First-principles data

monoclinic vanadium sesquioxide / r²SCAN+U / shear elastic modulus 98 GPa / Young's modulus of elasticity 255 GPa [observed: V2O3 (α-Al2O3 type (trigonal), R-3c): shear modulus = 81.2 GPa (single crystal, 298 K, Hill average, ultrasonic pulse)]
orthorhombic FeMg2W (Cmcm) / DFT-r2SCAN / site magnetic moment (max.) 1.92 μ_B / saturation magnetisation μ_0M_s 0.00 T / absolute spin polarisation at the Fermi level 0.00 % / FM stabilisation energy against the most favourable competing order -36 meV per magnetic atom
monoclinic BaGa2O6Ti (C2/c) / DFT-r2SCAN / atomic volume 13 Å3/atom
monoclinic Al2O3 (alumina) (C2/m) / r²SCAN+U / D_calc 3.84 g/cm3 [observed: density = 3.56 g/cm³ (θ, 293 K)]
Ag2GaIO6 (R3) / AFQMC on cohesion (against r²SCAN+rVV10) / auxiliary-field quantum Monte Carlo correction to the cohesive energy -0.18 eV/atom
monoclinic CaO6P2Ti (P21) / r²SCAN+U / formation energy -2.8 eV/atom
SrBi2NiSe5 (C2/m) / DFT-r2SCAN / atomic volume 27 Å3/atom
cubic F6NiTl2 (F-43m) / DFT-r2SCAN / site magnetic moment (max.) 1.68 μ_B / saturation magnetisation μ_0M_s 0.00 T / FM stabilisation energy against the most favourable competing order -27.8 meV per magnetic atom
Hf5B2 (Cmmm) / DFT-r2SCAN / formation energy -0.4 eV/atom
trigonal Li2S (lithium sulfide) (P-3m1) / DFT-r2SCAN / D_calc 1.79 g/cm3 / signed distance to the hull of all other phases (positive above) 136 meV atom⁻¹ / cohesive energy per atom 3.41 eV/atom [observed: Li2S (Fm-3m): density = 1.66 g/cm³; Li2S (antifluorite, Fm-3m): cohesive energy = 250.8 kcal/mol]
orthorhombic BaGaN2Ti5 (Cmcm) / DFT-r2SCAN (remark: the magnetic order is undecided) / total magnetic moment per atom 0.0 μB per atom
rhombohedral O3SbTl (R-3) / DFT-r2SCAN / formation energy -1.4 eV/atom
hexagonal MoO5Sc2 (P63/mmc) / DFT-r2SCAN / D_calc 4.78 g/cm3 / signed distance to the hull of all other phases (positive above) 222 meV atom⁻¹ / cohesive energy per atom 6.47 eV/atom / N(EF) 0.21 per eV per atom
cubic CdPo (cadmium polonide) (F-43m) / DFT-r2SCAN / shear elastic modulus 11 GPa / Young's modulus of elasticity 31 GPa
Au2Al3Si5 (P2/c) / DFT-r2SCAN / D_calc 5.32 g/cm3 / signed distance to the hull of all other phases (positive above) 53 meV atom⁻¹ / cohesive energy per atom 4.27 eV/atom / N(EF) 0.15 per eV per atom
B2 AuZn (Pm-3m), (111) surface / DFT-r2SCAN / surface formation energy 0.9 J/m²
tetragonal Cu3GaMn6 (P4mm) / DFT-r2SCAN / atomic volume 14 Å3/atom
monoclinic Br2Fe10H2O15 (C2) / r²SCAN+U+rVV10 / shear elastic modulus 22 GPa / Young's modulus of elasticity 57 GPa
tetragonal CoKNiTe2 (I-4m2) / r²SCAN+rVV10 / shear elastic modulus 18 GPa / Young's modulus of elasticity 46 GPa
monoclinic CuI6ORu2 (Pc) / r²SCAN+rVV10 / calculated band-gap energy 0.0 eV
monoclinic As6Ge2NbTa (C2/m) / r²SCAN+rVV10 / formation energy -0.3 eV/atom
trigonal Fe8Nb3Zn (P3m1) / DFT-r2SCAN / atomic volume 13 Å3/atom
tetragonal AsMnNa (P4/nmm), (001) facet / r²SCAN+rVV10 / E_vac − E_VBM 2.5 eV
monoclinic As2MoRu (P21) / r²SCAN+rVV10 / formation energy -0.2 eV/atom
triclinic O2SZn3 (P1) / r²SCAN+rVV10 / formation energy -1.4 eV/atom
ScHfSi (Amm2) / DFT-r2SCAN / atomic volume 20 Å3/atom
YNiCoO4 (P21/m) / r²SCAN+U / formation energy -2.1 eV/atom
Sc2WN4 (Fddd) / DFT-r2SCAN / total magnetic moment per atom 0.0 μB per atom
hexagonal MgN2V (P63/mmc), spin polarisation off / DFT-r2SCAN / formation energy -1.1 eV/atom
monoclinic Ag2O5Zn2 (P2/c) / DFT-r2SCAN / D_calc 6.49 g/cm3 / signed distance to the hull of all other phases (positive above) 92 meV atom⁻¹ / cohesive energy per atom 3.25 eV/atom
monoclinic O7WZr2 (P21) / r²SCAN+rVV10 / total magnetic moment per atom 0.0 μB per atom
Nd2NiPtO6 (P21/c), (11-3) surface / DFT-r2SCAN / surface formation energy 1.6 J/m²